Computed values

Crystal & Symmetry & System & Method & Result & observed \\
\hline
W5Mo2 & C2/m & (010) biaxial strain, ε = -2.4% & EAM (force field) & volume per atom 15 Å^3/atom & - \\
Sr2MnSeO6 & C2/m & - & PBE+U & length of lattice vector a 7.868 Å; unit-cell parameter b 8.006 Å; lattice constant c 5.573 Å; interaxial angle β in the conventional cell 134.9 ° & - \\
Ta4NiC3 & P6_3/mmc & - & GGA-PBE & formation enthalpy -0.5 eV atom⁻¹ & - \\
WMoSe4 & P-6m2 & (0001) biaxial strain, ε = +1.5% & PBE+D3(BJ) & length of lattice vector a 3.329 Å; lattice constant c 12.68 Å; crystal density 8.127 g/cm3; average nearest-neighbor distance ⟨dNN⟩ 2.542 Å; shortest center-to-vertex distance in the Se coordination polyhedron 2.538 Å; maximum first-shell Se–neighbour separation r_max 2.545 Å & - \\
AlBNP & P3m1 & (0001) biaxial strain, ε = -3% & PET-OMat-S (machine-learned potential) & volume per atom 11 Å^3/atom & - \\
rorisite (CaFCl) & - & - & vdW-DF2 & lowest zone-center optical phonon frequency (negative if imaginary) 130.3 cm-1 & - \\
Ga2SeS & P3m1 & - & PBE+D3(BJ) & formation enthalpy -0.6 eV atom⁻¹ & - \\
SnGeS2Se2 & - & atomically thin sheet & r²SCAN & formation enthalpy -0.3 eV atom⁻¹ & - \\
Os4HgPb & P-6m2 & - & WC & net magnetic moment μ 0.0 Bohr magnetons per atom & - \\
Bi2Te2Se & - & atomically thin sheet, -1% in-plane biaxial strain & HSE06@PBE & calculated band gap 1.4 eV & - \\
trigonal Ge2Sb2Te5 & - & - & HSE & calculated lowest direct bandgap 0.473 eV & optical gap = 0.5 eV (hexagonal) \\
Al4Ga4P5As3 & Cm & - & GGA-PBE & formation enthalpy -0.5 eV atom⁻¹ & - \\